First-principles data

Within MS2, GeSe2 (germanium diselenide) in P3_121, #152 is found to have an average volume per atom of 27 A^3/atom.

YZrSbO6 in P-31m was studied in r2SCAN meta-GGA, where its energy per atom referenced to the P312 atomic arrangement equals 17.83 meV per atom.

Within MACE-MPA-0 (machine-learned potential), BaLaFeTiO6 in I-4, #82 (remark: not the ground state; without LO-TO splitting) is found to have a maximum zone-center phonon frequency (no LO-TO splitting) of 688 cm⁻¹.

BaYBi in I4/mmm was studied in GAM, where its near-Fermi-level density of states (DOS, window half-width ≈ 0.2 eV) equals 1.486 states/eV per atom.

In3GaAs3P in P4/mmm, #123 (+2.4% biaxial strain in the (001) plane) was studied in r2SCAN meta-GGA, where its unit-cell edge length a equals 4.031 Å, its lattice parameter c equals 10.97 Å, its crystallographic density Dx equals 6.240 g/cm^3, its average nearest-neighbor distance equals 2.699 Å, its shortest As–neighbor distance in the first coordination shell equals 2.613 Å and its distance from As to its farthest first-shell neighbor equals 2.873 Å.

L12 TiPd3 (-2.4% biaxial strain in the (111) plane) was studied in DFT (PBEsol), where its ΔE vs. the undeformed cell equals 24.42 meV per atom and its mean biaxial stress (tension positive) equals -11.79 GPa.

Within rVV10, MnH2 (manganese dihydride) in I4/mmm, #139 (at 5 GPa) (remark: not the ground state) is found to have an average volume per atom of 6 A^3/atom.

Ag3PO4 in P-43n (+1.6% uniaxial strain along [001], other dimensions held) was studied in HSE06 hybrid DFT, where its calculated minimum direct band gap equals 1.892 eV, its median photon energy hν for optical transitions equals 10.53 eV, its ΔE vs. the undeformed cell equals 0.801 meV per atom and its uniaxial stress (tension positive) equals 1.535 GPa.